{"formula": "H₂S on clean monoclinic ZrO₂(-111)", "case": "associative (non-dissociative) adsorption at 0.75 nm⁻²", "xc": "r2SCAN+rVV10", "remark": "at best metastable, as a reacted form is lower in r2SCAN+rVV10", "minimum S-Zr distance between adsorbate S and surface Zr [Å]": 2.85, "closest H···O hydrogen-bonding contact, adsorbate S-H as donor [Å]": 1.84, "largest adsorption-induced change in S-H bond length [Å]": 0.042}